1. GaInPt2 in Pmmn: r²SCAN (remark: elastically unstable) elastic constant (C44) 64.6 GPa, elastic constant (C55) -16.0 GPa, elastic constant (C66) 71.2 GPa
2. C24H46Cl2P2Pd in P-1: r2SCAN+rVV10 shifted to the HSE06 gap onset of direct absorption at 1 per μm 4.40 eV, calculated onset above band gap 0.23 eV, onset of direct absorption at 10 per μm 4.43 eV, direct absorption at 589 nm 0.00 per μm, efficiency of an ideal solar cell 0.5 μm thick by direct absorption 0.0 %